First-principles data

compound	space group	system	theory	lowest ω_opt(Γ) (< 0 if imaginary) [cm^-1]
LaHBr2	P63/mmc, #194	-	rVV10	21.11
Y-Ni-Ag compound Y2NiAg	Amm2, #38	strained +4.5% in shear between [001] and [100]	MACE-MPA-0 (machine-learned potential)	83.79